Computed values

Q: What does DFT (r2SCAN) give for FeCoSi4 (space group P4/mmm) (no spin)?
A: The E_f is -0.23 eV/atom.

Q: What does DFT (r2SCAN) give for Hf2V3MnH2 (space group C2/m)?
A: The E_f is -0.26 eV/atom.

Task: estimate the DFT (r2SCAN) result for tetragonal LaMn3AlN4 (space group #123).
Answer: E_f -0.71 eV/atom

Q: What does DFT (r2SCAN) give for monoclinic Ca4AuSb3 (space group #14)?
A: The E_f is -1.06 eV/atom.

Q: What does DFT (r2SCAN) give for rhombohedral Y4InN5 (space group #160)?
A: The E_f is -1.46 eV/atom.

Task: estimate the r2SCAN+rVV10 result for monoclinic Sc3Si4Bi3 (space group #10).
Answer: E_f -0.47 eV/atom

Q: What does DFT-PBEsol give for tetragonal TiNb3Fe4Al16 (space group #123)?
A: The E_f is -0.37 eV/atom.

Task: estimate the DFT (r2SCAN) result for Y2Mn3Si (space group R-3m).
Answer: E_f -0.29 eV/atom

Task: estimate the DFT (r2SCAN) result for trigonal Cu2Te (space group #164).
Answer: E_f -0.05 eV/atom
Experimentally, Cu2Te (phase not stated) has a formation enthalpy of -10 kcal/mol (298 K).

Task: estimate the DFT (r2SCAN) result for monoclinic MgTa (space group #11).
Answer: E_f 0.09 eV/atom

Q: What does DFT (r2SCAN) give for orthorhombic SrRu2S5 (space group #31)?
A: The E_f is -1.04 eV/atom.

Q: What does r2SCAN+rVV10 give for hexagonal RhInSb2 (space group #194)?
A: The E_f is -0.17 eV/atom.